With r²SCAN+rVV10 shifted to the HSE06 gap, we obtain for Na2TlHoBr6 (R3) a refractive index at long wavelengths of 1.85, an electronic permittivity of 3.43, a refractive index at 589 nm of 1.90, a birefringence at long wavelengths of 0.011, a birefringence at 589 nm of 0.012 and a Abbe number of 24.
With DFT (r2SCAN), we obtain for Sr2Pt4Ga3Sb (P-4m2) an interband ε2 (0.5 eV) of 73, an interband ε2 (0.75 eV) of 40, an interband ε2 (1 eV) of 36, an interband ε2 (1.25 eV) of 27, an interband ε2 (1.5 eV) of 28 and an interband ε2 (2 eV) of 17.
With DFT (r2SCAN), we obtain for SrIrN (P4_2/mmc) a shear modulus of 57.5 GPa, a Young's modulus of 149 GPa, a Poisson ratio of 0.29, a density of 8.76 g/cm³, a hydrostatic bulk modulus of 105 GPa and a universal anisotropy index of 3.4.
With DFT (r2SCAN), we obtain for TiCoNiGe (I-4m2) an interband ε2 (3 eV) of 23 and an interband ε2 (5 eV) of 9.2.
With r²SCAN shifted to the HSE06 gap + SOC, we obtain for Y2Ag3BiS6 (C2/m) a refractive index at long wavelengths of 3.03, an electronic permittivity of 9.15, a refractive index at 589 nm of 3.93, a birefringence at long wavelengths of 0.185, a birefringence at 589 nm of 0.611 and an onset of direct absorption at 1 per μm of 1.99 eV.
With DFT (r2SCAN), we obtain for YTaO4 (P2_1/c) a cohesive energy with spin-orbit coupling of 7.30 eV/atom.
Calculations on Li5La5Si4N12 (P-4b2) with DFT (r2SCAN) yield a nearest neighbours (Si–N) of 1.73 Å, a nearest neighbours (Li–N) of 2.06 Å and a nearest neighbours (La–N) of 2.51 Å.
With DFT (r2SCAN), we obtain for FeRh2Zn (Fm-3m) an interband ε2 (0.5 eV) of 20, an interband ε2 (0.75 eV) of 11, an interband ε2 (1 eV) of 11, an interband ε2 (1.25 eV) of 28, an interband ε2 (1.5 eV) of 34 and an interband ε2 (2 eV) of 35.
Calculations on shimazakiite-4O (Ca2B2O5) with r²SCAN + SOC yield a valence spin splitting of 1 meV and a conduction spin splitting of 0.00 meV.
With r²SCAN+rVV10, we obtain for La8Sb3Te4Se (R-3m) a band centre from the Fermi level (filled shells, Sb 5p) of -2.50 eV, an electrons per atom (filled shells, Te 5s) of 1.6, a band centre from the Fermi level (filled shells, Te 5s) of -12.11 eV, an electrons per atom (filled shells, Te 5p) of 4.4, a band centre from the Fermi level (filled shells, Te 5p) of -3.87 eV and an electrons per atom (filled shells, Se 4p) of 4.5.
With DFT (r2SCAN), we obtain for Ba4YPt3O12 (C2/m) a magnetic moment of 0.05 μB per atom.
With DFT (r2SCAN), we obtain for Ho2Au (Pnma) a formation energy of -0.75 eV per atom.